one added water molecule (whole or as two hydroxyls) in amorphous InGaZnO4 of low density (4.75 g/cm³) (at a site beside a void where it rests at charge 0 as two hydroxyls, with O bonded to Zn at 2.08 Å, In at 2.22 Å, Zn at 2.23 Å, and O bonded to Zn at 2.01 Å, In at 2.36 Å, In at 2.37 Å) was studied in DD-PBE0 (remark: a learned potential made the glass; not checked against measurements, and a related check on crystals missed; one site in one model), where its E(2 OH) − E(intact molecule) equals -0.53 eV.
Within DD-PBE0, one extra H2O molecule (intact or dissociated into two OH groups) in amorphous In-Ga-Zn-O (In:Ga:Zn = 1:3:2) (at a site beside a void where it rests at charge 0 as two hydroxyls, with O bonded to Zn at 2.03 Å, Zn at 2.07 Å, In at 2.17 Å, and O bonded to Zn at 1.98 Å, Ga at 2.03 Å) (remark: a learned potential made the glass; not checked against measurements, and a related check on crystals missed; one site in one model; includes a lasting rearrangement of the glass) is found to have an E(2 OH) − E(intact molecule) of -0.33 eV.
Within HISS, one extra H2O molecule (intact or dissociated into two OH groups) in amorphous In-Ga-Zn-O (In:Ga:Zn = 3:1:1) (at a site beside a void where it rests at charge 0 as two hydroxyls, with O bonded to In at 2.15 Å, In at 2.18 Å, Zn at 2.24 Å, and O bonded to In at 2.12 Å, In at 2.29 Å) (remark: a learned potential made the glass; not checked against measurements, and a related check on crystals missed; one site in one model) is found to have an E(2 OH) − E(intact molecule) of -0.62 eV.
Within HISS, one extra H2O molecule (intact or dissociated into two OH groups) in amorphous In-Ga-Zn-O (In:Ga:Zn = 1:3:6) (mean over sites beside voids) (remark: a learned potential made the glass; not checked against measurements, and a related check on crystals missed) is found to have an E(2 OH) − E(intact molecule) of -0.51 eV.
one extra H2O molecule (intact or dissociated into two OH groups) in amorphous In-Ga-Zn-O (In:Ga:Zn = 4:2:3) (at a site beside a void where it rests at charge 0 as two hydroxyls, with O bonded to Zn at 2.02 Å, In at 2.18 Å, In at 2.43 Å, and O bonded to Zn at 2.01 Å, Zn at 2.07 Å, In at 2.42 Å) was studied in r2SCAN meta-GGA (remark: a learned potential made the glass; not checked against measurements, and a related check on crystals missed; one site in one model), where its E(2 OH) − E(intact molecule) equals -0.41 eV.
Within HSE06 (relaxed in HSE06), one extra H2O molecule (intact or dissociated into two OH groups) in amorphous In-Ga-Zn-O (In:Ga:Zn = 2:1:3) (at a site beside a void where it rests at charge 0 as two hydroxyls, with O bonded to Zn at 2.03 Å, Zn at 2.23 Å, In at 2.27 Å, and O bonded to Ga at 1.89 Å, Zn at 1.99 Å, Zn at 2.20 Å) (remark: a learned potential made the glass; not checked against measurements, and a related check on crystals missed; one site in one model; includes a lasting rearrangement of the glass) is found to have an E(2 OH) − E(intact molecule) of -1.71 eV.
Within HSE06 hybrid DFT, one added water molecule (whole or as two hydroxyls) in amorphous In-Zn oxide (In:Zn = 1:3) (at a site beside a void where it rests at charge 0 as two hydroxyls, with O bonded to Zn at 2.01 Å, Zn at 2.04 Å, Zn at 2.06 Å, and O bonded to Zn at 2.04 Å, Zn at 2.08 Å, Zn at 2.09 Å) (remark: a learned potential made the glass; not checked against measurements, and a related check on crystals missed; one site in one model) is found to have an E(2 OH) − E(intact molecule) of -1.25 eV.
Within HSE06 hybrid DFT, one extra H2O molecule (intact or dissociated into two OH groups) in amorphous In-Ga-Zn-O (In:Ga:Zn = 3:1:2) (at a site beside a void where it rests at charge 0 as two hydroxyls, with O bonded to Ga at 2.10 Å, In at 2.31 Å, In at 2.42 Å, and O bonded to Ga at 1.93 Å, In at 2.12 Å, Zn at 2.40 Å) (remark: a learned potential made the glass; not checked against measurements, and a related check on crystals missed; one site in one model; includes a lasting rearrangement of the glass) is found to have an E(2 OH) − E(intact molecule) of -0.82 eV.
Within HSE06 (relaxed in HSE06), one added water molecule (whole or as two hydroxyls) in amorphous Ga-Zn oxide (Ga:Zn = 5:1) (at a site beside a void where it rests at charge 0 as two hydroxyls, with O bonded to Ga at 1.93 Å, Ga at 2.10 Å, and O bonded to Ga at 1.90 Å, Ga at 1.97 Å) (remark: a learned potential made the glass; not checked against measurements, and a related check on crystals missed; one site in one model) is found to have an E(2 OH) − E(intact molecule) of -0.03 eV.
a-In2O3 containing one excess H2O as molecular water or two hydroxyls (at a site beside a void where it rests at charge 0 as two hydroxyls, with O bonded to In at 2.19 Å, In at 2.20 Å, In at 2.62 Å, and O bonded to In at 2.21 Å, In at 2.23 Å) was studied in HSE06 (relaxed in HSE06) (remark: a learned potential made the glass; not checked against measurements, and a related check on crystals missed; one site in one model), where its E(2 OH) − E(intact molecule) equals -0.33 eV.
Within r2SCAN meta-GGA, one extra H2O molecule (intact or dissociated into two OH groups) in amorphous In-Ga-Zn-O (In:Ga:Zn = 1:2:1) (at a site beside a void where it rests at charge 0 as two hydroxyls, with O bonded to Ga at 2.06 Å, In at 2.19 Å, In at 2.39 Å, and O bonded to Ga at 1.90 Å, Zn at 2.20 Å, Zn at 2.32 Å) (remark: a learned potential made the glass; not checked against measurements, and a related check on crystals missed; one site in one model; includes a lasting rearrangement of the glass) is found to have an E(2 OH) − E(intact molecule) of -0.92 eV.
one extra H2O molecule (intact or dissociated into two OH groups) in amorphous In-Ga-Zn-O (In:Ga:Zn = 10:1:1) (at a site beside a void where it rests at charge 0 as two hydroxyls, with O bonded to In at 2.15 Å, In at 2.17 Å, and O bonded to In at 2.22 Å, In at 2.23 Å, In at 2.25 Å) was studied in HSE06 (relaxed in HSE06) (remark: a learned potential made the glass; not checked against measurements, and a related check on crystals missed; one site in one model), where its E(2 OH) − E(intact molecule) equals -1.24 eV.
Within HSE06 hybrid DFT, one added water molecule (whole or as two hydroxyls) in amorphous Ga-Zn oxide (Ga:Zn = 2:1) (at a site beside a void where it rests at charge 0 as two hydroxyls, with O bonded to Zn at 1.98 Å, Zn at 2.31 Å, and O bonded to Ga at 1.91 Å, Zn at 1.98 Å) (remark: a learned potential made the glass; not checked against measurements, and a related check on crystals missed; one site in one model; includes a lasting rearrangement of the glass) is found to have an E(2 OH) − E(intact molecule) of 0.02 eV.
Within HISS, one added water molecule (whole or as two hydroxyls) in amorphous In-Zn oxide (In:Zn = 1:5) (mean over sites beside voids) (remark: a learned potential made the glass; not checked against measurements, and a related check on crystals missed) is found to have an E(2 OH) − E(intact molecule) of -1.01 eV.
Within HISS, a-Ga2O3 containing one excess H2O as molecular water or two hydroxyls (at a site beside a void where it rests at charge 0 as two hydroxyls, with O bonded to Ga at 1.90 Å, Ga at 1.92 Å, and O bonded to Ga at 1.87 Å, Ga at 2.25 Å) (remark: a learned potential made the glass; not checked against measurements, and a related check on crystals missed; one site in one model) is found to have an E(2 OH) − E(intact molecule) of -0.27 eV.
one added water molecule (whole or as two hydroxyls) in amorphous Ga-Zn oxide (Ga:Zn = 1:1) (at a site beside a void where it rests at charge 0 as two hydroxyls, with O bonded to Ga at 1.85 Å, Zn at 1.99 Å, Zn at 2.49 Å, and O bonded to Ga at 1.98 Å, Zn at 2.01 Å, Zn at 2.09 Å) was studied in HISS (remark: a learned potential made the glass; not checked against measurements, and a related check on crystals missed; one site in one model; includes a lasting rearrangement of the glass), where its E(2 OH) − E(intact molecule) equals -0.36 eV.
Within DD-PBE0, one added water molecule (whole or as two hydroxyls) in amorphous In-Ga oxide (In:Ga = 3:1) (at a site beside a void where it rests at charge 0 as two hydroxyls, with O bonded to In at 2.17 Å, In at 2.21 Å, In at 2.23 Å, and O bonded to Ga at 1.86 Å, Ga at 2.17 Å) (remark: a learned potential made the glass; not checked against measurements, and a related check on crystals missed; one site in one model) is found to have an E(2 OH) − E(intact molecule) of -0.17 eV.
one added water molecule (whole or as two hydroxyls) in amorphous In-Ga oxide (In:Ga = 2:1) (at a site beside a void where it rests at charge 0 as two hydroxyls, with O bonded to Ga at 1.91 Å, In at 2.25 Å, and O bonded to In at 2.09 Å, In at 2.13 Å) was studied in DD-PBE0 (remark: a learned potential made the glass; not checked against measurements, and a related check on crystals missed; one site in one model), where its E(2 OH) − E(intact molecule) equals -0.75 eV.
one added water molecule (whole or as two hydroxyls) in amorphous In-Zn oxide (In:Zn = 2:1) (at a site beside a void where it rests at charge 0 as two hydroxyls, with O bonded to Zn at 2.05 Å, In at 2.16 Å, In at 2.22 Å, and O bonded to Zn at 1.93 Å, In at 2.12 Å) was studied in HSE06 (relaxed in HSE06) (remark: a learned potential made the glass; not checked against measurements, and a related check on crystals missed; one site in one model; the glass itself moved as HSE06 relaxed it), where its E(2 OH) − E(intact molecule) equals -0.21 eV.
one added water molecule (whole or as two hydroxyls) in amorphous Ga-Zn oxide (Ga:Zn = 1:2) (at a site beside a void where it rests at charge 0 as two hydroxyls, with O bonded to Ga at 1.87 Å, Zn at 1.98 Å, and O bonded to Zn at 1.95 Å, Zn at 2.03 Å, Zn at 2.05 Å) was studied in DD-PBE0 (remark: a learned potential made the glass; not checked against measurements, and a related check on crystals missed; one site in one model; includes a lasting rearrangement of the glass), where its E(2 OH) − E(intact molecule) equals -0.78 eV.
one added water molecule (whole or as two hydroxyls) in amorphous Ga-Zn oxide (Ga:Zn = 1:5) (at a site beside a void where it rests at charge 0 as two hydroxyls, with O bonded to Zn at 2.02 Å, Zn at 2.03 Å, Zn at 2.22 Å, and O bonded to Zn at 1.99 Å, Zn at 2.03 Å, Zn at 2.08 Å) was studied in HSE06 hybrid DFT (remark: a learned potential made the glass; not checked against measurements, and a related check on crystals missed; one site in one model; includes a lasting rearrangement of the glass), where its E(2 OH) − E(intact molecule) equals -0.86 eV.
one added water molecule (whole or as two hydroxyls) in amorphous In-Ga-Zn oxide (In:Ga:Zn = 1:1:4) (at a site beside a void where it rests at charge 0 as two hydroxyls, with O bonded to Zn at 1.97 Å, Zn at 1.98 Å, Zn at 2.00 Å, and O bonded to Zn at 1.88 Å, Zn at 2.10 Å, Ga at 2.14 Å) was studied in HSE06 hybrid DFT (remark: a learned potential made the glass; not checked against measurements, and a related check on crystals missed; one site in one model; includes a lasting rearrangement of the glass), where its E(2 OH) − E(intact molecule) equals -0.30 eV.
one extra H2O molecule (intact or dissociated into two OH groups) in amorphous In-Ga-Zn-O (In:Ga:Zn = 3:2:1) (at a site beside a void where it rests at charge 0 as two hydroxyls, with O bonded to In at 2.19 Å, In at 2.27 Å, In at 2.38 Å, and O bonded to Ga at 1.96 Å, Ga at 2.02 Å) was studied in HSE06 (relaxed in HSE06) (remark: a learned potential made the glass; not checked against measurements, and a related check on crystals missed; one site in one model), where its E(2 OH) − E(intact molecule) equals -0.12 eV.
one extra H2O molecule (intact or dissociated into two OH groups) in amorphous In-Ga-Zn-O (In:Ga:Zn = 1:4:1) (at a site beside a void where it rests at charge 0 as two hydroxyls, with O bonded to Ga at 1.90 Å, Zn at 2.08 Å, In at 2.38 Å, and O bonded to Zn at 1.96 Å, Zn at 2.11 Å, In at 2.28 Å) was studied in DD-PBE0 (remark: a learned potential made the glass; not checked against measurements, and a related check on crystals missed; one site in one model; includes a lasting rearrangement of the glass), where its E(2 OH) − E(intact molecule) equals -0.13 eV.